DFT results

r2SCAN+rVV10 run on ReLa7Cl12 [R-3, No. 148] finished: net moment = 0.00 μB/atom